Computed values

CO-loss channel of H3Si–OCF by ωB97M-V (PySCF) → activation energy 0.482 eV, reaction energy -2.189 eV
COF2-loss channel of HF2Si–OCF3 by ωB97M-V (Psi4) → activation energy 1.236 eV, reaction energy -0.099 eV
F3Si-OH reacting with HF + H2O by CCSD(T) at the basis limit → activation energy -0.018 eV, reaction energy -0.317 eV
CF2-loss channel of (H3C)3Si–CF3 by MP2 (Psi4) → activation energy 1.734 eV, reaction energy 0.880 eV
COF2 + F3Si–OCF3 exchange reaction by OrbMol (a learned potential, on PBE0 structures) → activation energy 1.753 eV, reaction energy -0.436 eV
CH2O-loss channel of HF2Si–OCH2F by OrbMol (a learned potential, on PBE0 structures) → activation energy 1.316 eV, reaction energy 0.064 eV
CF2-loss channel of (H3C)2(H3SiO)Si–CF3 by MP2 (Psi4) → activation energy 1.564 eV, reaction energy 0.745 eV
the reaction of HF and CH3OH with H3Si-OH by CCSD(T) (Psi4, jul-cc-pV(D+d)Z) → activation energy 0.0030 eV, reaction energy -0.475 eV